Calculated properties

## BaSnV2O8 (C2/m)
DFT (r2SCAN) results
mean Bader charge (Ba): 1.71 e
mean Bader charge (Sn): 2.67 e
mean Bader charge (V): 2.27 e
mean Bader charge (O): -1.12 e

## Lu3O4Br (Cmcm)
DFT (r2SCAN) results
mean Bader charge (Lu): 2.17 e
mean Bader charge (O): -1.43 e
mean Bader charge (Br): -0.80 e